Computed values

When Hg_Hf in m-HfO2 (charge -3, spin 1/2, about C1 symmetry, nucleus: Hf with 7 O at 2.06 to 2.21 Å, 3.89 Å from the atom with the most spin) is calculated with DD-PBE0 on HSE06 geometries (remark: this charge is never the stable one; the isotropic part lacks core polarization), the A_iso(¹⁷⁷Hf) is 6.78 MHz and the ¹⁷⁷Hf anisotropic hyperfine parameter b (A∥ = a + 2b) is 0.69 MHz.